Simulation summary

The reaction B-C + CH3OH → B-OCH3 + H-C of one molecule with one B-C bond in amorphous SiBCN with 8% H (modelled as Si28B24N54C8H10) (at one 1.6 Å bond picked as typical, with the attacked B bonded to 2 N and 1 C, and the leaving C to 2 B and 2 Si at angles of 92°, 118° and 121° to the bond, with the molecule beside it, before it reacts) was studied in r²SCAN+rVV10 (remark: the glass is a bond-switching model; other bonds change too), where its distance of the departing carbon atom from the attacked boron atom equals 1.60 Å, its r(B_attacked–O_molecule) equals 5.91 Å, its distance between the O of the molecule and the transferred H equals 0.97 Å and its distance of the transferred hydrogen atom from the leaving carbon atom equals 5.42 Å.